DFT results

reaction MoCl4* + SiH3* → MoCl3* + SiH3Cl* on Si-terminated hexagonal MoSi2(10-11) | harmonic transition-state theory on optB88-vdW//rev-vdW-DF2 (remark: the same calculation in rev-vdW-DF2 missed its lab check on barriers; the surface itself rearranges; a much lower path may exist; further bonds break past the saddle) | log₁₀(k1/s⁻¹), forward step, per site with θ = 1 for each adsorbed reactant, T = 200 °C -3.6 | log₁₀(k1/s⁻¹), forward step, per site with θ = 1 for each adsorbed reactant, T = 300 °C -0.8 | log₁₀(k1/s⁻¹), forward step, per site with θ = 1 for each adsorbed reactant, T = 400 °C 1.1 | log₁₀(k_−1/s⁻¹), reverse step, per site with θ = 1 for each reacting adsorbate, T = 300 °C -3.8
O-transfer step from adsorbed CHCHCO to the Rh(211) surface, CHCHCO* → CHCHC* + O* | harmonic transition-state theory on optB88-vdW//rev-vdW-DF2 (remark: the same calculation in rev-vdW-DF2 missed its lab check on barriers) | log10(kf/s⁻¹) at 200 °C 3.0 | log10(kf/s⁻¹) at 300 °C 4.7 | log10(kf/s⁻¹) at 400 °C 5.9 | log₁₀(k_−1/s⁻¹), reverse step, per site with θ = 1 for each reacting adsorbate, T = 300 °C 0.7
dissociation step *MoO2(CH3)Br → *MoO2Br + *CH3 on the (110) facet of Mo | harmonic transition-state theory on r2SCAN+rVV10//rev-vdW-DF2 (remark: the same calculation in rev-vdW-DF2 missed its lab check on barriers) | log10(kf/s⁻¹) at 200 °C 9.5 | log10(kf/s⁻¹) at 300 °C 10.1 | log10(kf/s⁻¹) at 400 °C 10.5 | log₁₀(k_−1/s⁻¹), reverse step, per site with θ = 1 for each reacting adsorbate, T = 300 °C 7.1
reaction Ru(C2H5)Cp(CO)2* + O* → Ru(CH3CH)Cp(CO)2* + OH* on Ru(0001) | harmonic transition-state theory on RPBE//rev-vdW-DF2 | log₁₀(k1/s⁻¹), forward step, per site with θ = 1 for each adsorbed reactant, T = 200 °C -0.7 | log₁₀(k1/s⁻¹), forward step, per site with θ = 1 for each adsorbed reactant, T = 300 °C 1.7 | log₁₀(k1/s⁻¹), forward step, per site with θ = 1 for each adsorbed reactant, T = 400 °C 3.4 | log₁₀(k_−1/s⁻¹), reverse step, per site with θ = 1 for each reacting adsorbate, T = 300 °C 3.8
dissociation step *CF2C(O)CC(CF)O → *CF2C(O)CCO + *CF on the (111) facet of Cu | harmonic transition-state theory on r2SCAN+rVV10//rev-vdW-DF2 (remark: the same calculation in rev-vdW-DF2 missed its lab check on barriers) | log10(kf/s⁻¹) at 200 °C 4.5 | log10(kf/s⁻¹) at 300 °C 6.0 | log10(kf/s⁻¹) at 400 °C 7.0 | log₁₀(k_−1/s⁻¹), reverse step, per site with θ = 1 for each reacting adsorbate, T = 300 °C 5.0
H-transfer step from adsorbed CHC(C)OH to the Ir(211) surface, CHC(C)OH* → CHC(C)O* + H* | harmonic transition-state theory on RPBE//rev-vdW-DF2 | log10(kf/s⁻¹) at 200 °C 6.5 | log10(kf/s⁻¹) at 300 °C 7.6 | log10(kf/s⁻¹) at 400 °C 8.4 | log₁₀(k_−1/s⁻¹), reverse step, per site with θ = 1 for each reacting adsorbate, T = 300 °C 4.9
reaction Ti(N(CH3)2)4* + H* → Ti(N(CH3)2)3* + HN(CH3)2* on Si-terminated C49-TiSi2(021) (axes a < c < b) | harmonic transition-state theory on r2SCAN+rVV10//rev-vdW-DF2 (remark: the same calculation in rev-vdW-DF2 missed its lab check on barriers; the saddle is only one stage's, and another may be higher; DFT didn't follow the whole path) | log₁₀(k1/s⁻¹), forward step, per site with θ = 1 for each adsorbed reactant, T = 200 °C 2.7 | log₁₀(k1/s⁻¹), forward step, per site with θ = 1 for each adsorbed reactant, T = 300 °C 4.8 | log₁₀(k1/s⁻¹), forward step, per site with θ = 1 for each adsorbed reactant, T = 400 °C 6.2 | log₁₀(k_−1/s⁻¹), reverse step, per site with θ = 1 for each reacting adsorbate, T = 300 °C -1.2